Within r2SCAN, Co3N (space group P6322) (+0.75% uniaxial strain along [0001]) is found to have a magnetic moment of 0.93 μ_B/atom.
Within LDA, Cr2InB (space group P63/mmc) is found to have a magnetic moment of 0.00 μ_B/atom.
Fe$_2$CrCSn (space group P4/mmm) (uniaxial strain ∥ [001]: +3%) was studied in HSE06, where its magnetic moment equals 1.96 μ_B/atom.
NiCo$_3$ (space group Pm$\bar{3}$m) (at a pressure of 3 GPa) was studied in HISS, where its magnetic moment equals 1.60 μ_B/atom.
Within AM05, MnSrGe (space group P4/nmm) is found to have a magnetic moment of 0.72 μ_B/atom.
RuNO$_2$F$_6$ (space group Cmmm) (at a pressure of 1.5 GPa) was studied in r2SCAN+rVV10, where its magnetic moment equals 0.30 μ_B/atom.
C38-type manganese aluminum germanide (biaxial ε$_∥$ = -2%, (110) plane) was studied in r2SCAN, where its magnetic moment equals 0.77 μ_B/atom. Experimentally, unstrained MnAlGe (Cu2Sb type, P4/nmm) has a saturation moment per atom of 0.567 μB.
Within HSE06, AlMnO$_3$ (space group R$\bar{3}$) (remark: not the ground state) is found to have a magnetic moment of 0.80 μ_B/atom.
Ni7Ge (space group Fm-3m) was studied in MS1, where its magnetic moment equals 0.48 μ_B/atom.
CoK$_2$F$_2$Br$_2$ (space group C2/m) (biaxial ε$_∥$ = +2%, (001) plane) was studied in PBEsol+SOC, where its magnetic moment equals 0.43 μ_B/atom.
Within r2SCAN, MnFe2Al (space group Fm-3m) (remark: not the ground state) is found to have a magnetic moment of 1.91 μ_B/atom. Measurements on it find a saturation moment per atom of 0.395 μB (L2_1).
FePt2Ni (space group P4/mmm) (-2.25% uniaxial strain along [001]) was studied in rev-vdW-DF2, where its magnetic moment equals 1.16 μ_B/atom.